DFT results

W3TiS2Se6 (No. 156)
functional: PBE+D3(BJ)
theoretical density: 8.112 g/cc
mean nearest-neighbour (NN) spacing: 2.495 Å
a: 3.276 Å
lattice parameter c: 25.05 Å
mean distance between the titanium site and the 6 closest atoms: 2.520 Å